Calculated properties

BaIr2O6 (P-31m), neutral O vacancy, O-rich
functional: r²SCAN
E$_f$: 2.90 eV

C40 vanadium disilicide (P6$_4$22), v$_{\mathrm{V}}^{0}$ defect, V-rich limit
functional: r²SCAN
E$_f$: 3.32 eV

SrHgPb (P63mc), neutral Pb vacancy, Pb-rich
functional: r²SCAN
E$_f$: 1.06 eV

BiS2 (C2/m), neutral S vacancy, site 4i at 0.42 0 0.47, S-rich
functional: r2SCAN+rVV10
E$_f$: 0.66 eV

rhombohedral Sr$_6$Ni$_5$O$_{15}$ (R32), V$_{\mathrm{O}}^{0}$ defect, at (0.02, 0.16, 0.12), Wyckoff 18f, μ_O at the O-rich limit
functional: r2SCAN+U
E$_f$: 0.80 eV

cubic Ta$_3$Ni$_2$Si (Fd$\bar{3}$m), V$_{\mathrm{Si}}^{0}$ defect, Si-rich limit
functional: r²SCAN
E$_f$: 4.03 eV

L21 Co$_2$MnGe, V$_{\mathrm{Co}}^{0}$ defect, Co-rich limit
functional: r²SCAN
E$_f$: 1.17 eV

monoclinic BaIn$_2$O$_4$ (P2$_1$/c), V$_{\mathrm{Ba}}^{0}$ defect, 4e site (0.08, 0.24, 0.44), under Ba-rich conditions
functional: r²SCAN
E$_f$: 8.77 eV

distorted inverse spinel lithium copper vanadate, v$_{\mathrm{Cu}}^{0}$ defect, Cu-rich limit
functional: r²SCAN
E$_f$: 2.72 eV

hexagonal FeTa$_3$S$_6$ (P6$_3$22), V$_{\mathrm{S}}^{0}$ defect, S-rich limit
functional: r²SCAN
E$_f$: 3.73 eV

monoclinic Sr$_{13}$Al$_6$Si$_8$O (C2/m), V$_{\mathrm{Al}}^{0}$ defect, 4i, frac. coords. 0.07 0 0.31, μ_Al at the Al-rich limit
functional: r²SCAN
remark: ends as Si on Al's site beside a vacancy of Si
E$_f$: 1.10 eV

tetragonal ordered Ba$_{0.75}$Sr$_{0.25}$TiO$_3$ (I4mm), V$_{\mathrm{Sr}}^{0}$ defect, Sr-rich limit
functional: r²SCAN
E$_f$: 9.58 eV